With DFT-PBEsol, we obtain for Sr2Sn3O8 [C2/m] an electron band mass of 0.35 m₀.